{"formula": "magnesium nickel sulfide MgNi3S4", "sg": "P-43m", "case": "under +4.5% shear between [001] and [110]", "xc": "PET-OMat-S (machine-learned potential)", "E_strained − E_unstrained [meV atom⁻¹]": 1.406, "shear stress [GPa]": 0.610}
{"formula": "AlPdAu6", "sg": "I4/mmm", "xc": "LAK", "electronic DOS in a window of about ±0.2 eV centered on the Fermi energy [states/eV per atom]": 0.274}
{"formula": "TaCu5Al4", "sg": "P4/mmm", "xc": "GGA-PBEsol", "electronic DOS in a window of about ±0.2 eV centered on the Fermi energy [states/eV per atom]": 0.275}
{"formula": "Nb4CuAg", "sg": "P4mm", "xc": "GGA-PBEsol", "density [g/cm3]": 9.108, "mean nearest-neighbour (NN) spacing [Å]": 2.756, "average nearest-neighbor distance around Cu (CN = 9) [Å]": 2.735, "average nearest-neighbor distance around Ag (CN = 9) [Å]": 2.761}
{"formula": "InGaAlBAs3N", "sg": "P1", "xc": "HSE06", "computed electronic band gap [eV]": 1.01}
{"formula": "Ni4In5Sn3", "sg": "P-43m", "xc": "GGA-PBEsol", "Debye temperature (elastic) [K]": 281.2}
{"formula": "rutile SnO2", "case": "-3% (110) biaxial strain", "xc": "r²SCAN", "length of lattice vector a [Å]": 4.724, "cell parameter along the c axis [Å]": 3.111, "density [g/cm3]": 7.213, "mean nearest-neighbour (NN) spacing [Å]": 2.016, "distance from tin to the closest atom in its first coordination shell [Å]": 1.994, "distance from Sn to its farthest first-shell neighbor [Å]": 2.071, "experimental value": "unstrained SnO2 (tetragonal, P42/mnm): a = 4.738, c = 3.187 Å, density 6950 kg/m³ (293 K)"}
{"formula": "In4N3Sb", "sg": "P3m1", "case": "at the lattice parameters of In4N3As", "xc": "HSE06", "electronic DOS in a window of about ±0.2 eV centered on the Fermi energy [states/eV per atom]": 0.136}